First-principles data

At the PET-OMat-S (machine-learned potential) level, TaTiSi2 in Pmc21 shows a bulk modulus of 174 GPa.

According to HSE06@PBE, Na3CaLuSe4 in P-43m has a calculated band gap of 3.31 eV.

According to WC, Sr3As4 in Fdd2 has a calculated band gap of 0.61 eV.

At the MACE-MPA-0 (machine-learned potential) level, SrPd2Ga2 in I4/mmm shows an elastic constant C44 of 26.35 GPa, a Poisson's ratio (Hill average) of 0.333, a longitudinal speed of sound in a polycrystal of 3.513 km/s, a transverse speed of sound in a polycrystal of 1.756 km/s and an elastic Debye temperature of 213.1 K.

At the MACE-MPA-0 (machine-learned potential) level, Ti7Cu3Al4 in P4mm shows a volume of 15.4 Å³ per atom.

According to LDA, GeCr2SiSe6 in R3 has a formation energy of -0.39 eV per atom.

According to PET-OMat-S (machine-learned potential), RbKLa2S4 in C2/m (remark: without LO-TO splitting) has a highest zone-center phonon frequency of 245 cm⁻¹.

At the PBE level, MnCo in P4/mmm (biaxial ε∥ = -2%, (110) plane) shows a density of states at the Fermi level of 1.024 states/eV per atom, a mean Fermi velocity of 3.858 10⁵ m/s, a spin polarisation near the Fermi level of 41.37 % and a largest spin moment on one atom of 0.994 μB.

According to PBEsol, TaRe2 in I4/mmm has a formation energy of -0.09 eV per atom.

According to SevenNet-0 (machine-learned potential), Ba2TiSnO6 in P4/mmm (uniaxial strain ∥ [001]: +1.2%) has an energy relative to the unstrained cell of 1.264 meV/atom and a uniaxial stress, positive in tension of 2.386 GPa.

According to PBEsol, KSn2AsBr2 in P-6m2 has a volume of 30.0 Å³ per atom.

At the PBEsol level, NiAg3In8 in C2 (+1% uniaxial strain along [001]) (remark: doubtful) shows a density of states within about 0.4 eV of the Fermi level of 0.380 states/eV per atom.